Crystal & Symmetry & System & Method & Remark & Ru-rich equilibrium activation enthalpy of diffusion via V_Ti, with its most stable site as the zero of energy [eV] & Ti-rich equilibrium activation enthalpy of diffusion via V_Ti, with its most stable site as the zero of energy [eV] \\
\hline
RuTi & Pm$\bar{3}$m, #221 & Sb in solid solution, chemical-potential range limited by precipitation of the pure elements or by vacancies forming spontaneously, without other compounds as competing phases & PBEsol on r²SCAN geometries & the same calculation in r2SCAN missed its lab check & 4.67 & 6.72 \\